Task: estimate the r2SCAN+rVV10 result for the reaction NH2* + N2H4 → NHNH2* + NH3 (surface group's replacement) on amorphous Si2N2O with 1.7 NH2, 3.4 OH and 3.4 NH per nm² (1.18 nm² cell) (remark: one patch of a glass that a learned potential made).
Answer: Hirshfeld charge on the reacting H atom in the transition state 0.08 e

Task: estimate the r2SCAN+rVV10 result for the reaction N-SiH2(SiH3)* + NH3 → N-SiH2(NH2)* + SiH4 (co-reactant's ligand exchange; following N-H* + Si3H8 → N-SiH2(SiH3)* + SiH4; the grafted Si is bonded to one NH of the surface) on (0001)-oriented beta-Si3N4 with surface concentrations of 6.0 NH2/nm2 and 6.0 NH/nm2 (1.50 nm² cell).
Answer: Hirshfeld charge on the reacting H atom in the transition state 0.09 e, highest occupied level of the slab relative to the vacuum level after the reaction and removal of any gaseous product -4.52 eV, vacuum-aligned lowest empty level of the slab after reaction and purge of any gaseous product -0.64 eV and Δμ⊥ per cell after the step vs. the surface before it (positive outward, any gas product removed) 0.08 e Å